Formula  Case  Functional  Remark  Result
elementary step BH2OH* + * → BH2* + OH* on Mo(321)  -  harmonic transition-state theory on rev-vdW-DF2  this method missed its lab check on barriers  log10 of the forward rate constant in s⁻¹ (200 °C) 10.2; log10 of the forward rate constant in s⁻¹ (300 °C) 10.7; log10 of the forward rate constant in s⁻¹ (400 °C) 11.1; log10 of the backward rate constant in s⁻¹ (300 °C, per site at unit coverages) 0.9; log10 of the reaction probability per collision from the gas (300 °C) 0.0
elementary step NH2NH* + * → NH2* + NH* on Ru(10-11)  -  harmonic transition-state theory on optB88-vdW//rev-vdW-DF2  the same calculation in rev-vdW-DF2 missed its lab check on barriers  log10 of the forward rate constant in s⁻¹ (200 °C) 9.3; log10 of the forward rate constant in s⁻¹ (300 °C) 10.0; log10 of the forward rate constant in s⁻¹ (400 °C) 10.6; log10 of the backward rate constant in s⁻¹ (300 °C, per site at unit coverages) -7.2
AlH2(acac)(ads) → AlH2(ads) + acac(ads) on Ir(111)  acac: acetylacetonate  harmonic transition-state theory on optB88-vdW//rev-vdW-DF2  the same calculation in rev-vdW-DF2 missed its lab check on barriers; a bond is so stretched that an adsorbate may be little more than its pieces; the path may rise further; the barrier may be far too high, as the path may not begin at the reactant's lowest pose; only an estimate, as no saddle converged  log10 of the forward rate constant in s⁻¹ (200 °C) -25.0; log10 of the forward rate constant in s⁻¹ (300 °C) -18.6; log10 of the forward rate constant in s⁻¹ (400 °C) -14.2; log10 of the backward rate constant in s⁻¹ (300 °C, per site at unit coverages) -4.0
elementary step cyclo[C(CH2CH3)(O)CHCCHCH]* + O* -> cyclo[C(CH2CH3)(O)CCCHCH]* + OH* on the Rh(211) surface  -  harmonic transition-state theory on optB88-vdW//rev-vdW-DF2  the same calculation in rev-vdW-DF2 missed its lab check on barriers  log10 of the forward rate constant in s⁻¹ (200 °C, per site at unit coverages) 3.7; log10 of the forward rate constant in s⁻¹ (300 °C, per site at unit coverages) 5.4; log10 of the forward rate constant in s⁻¹ (400 °C, per site at unit coverages) 6.6; log10 of the backward rate constant in s⁻¹ (300 °C, per site at unit coverages) 2.4
the reaction COH* → CO* + H* on Ni(111)  -  harmonic transition-state theory on r2SCAN+rVV10//rev-vdW-DF2  the same calculation in rev-vdW-DF2 missed its lab check on barriers  log10 of the forward rate constant in s⁻¹ (200 °C) 3.2; log10 of the forward rate constant in s⁻¹ (300 °C) 4.9; log10 of the forward rate constant in s⁻¹ (400 °C) 6.0; log10 of the backward rate constant in s⁻¹ (300 °C, per site at unit coverages) -5.3
the reaction SiF3N(CH3)2* → SiF2N(CH3)2* + F* on Si-terminated hexagonal MoSi2(10-11)  -  harmonic transition-state theory on RPBE//rev-vdW-DF2  the reactant is unbound in this method, so this means little  log10 of the forward rate constant in s⁻¹ (200 °C) -4.9; log10 of the forward rate constant in s⁻¹ (300 °C) -2.2; log10 of the forward rate constant in s⁻¹ (400 °C) -0.3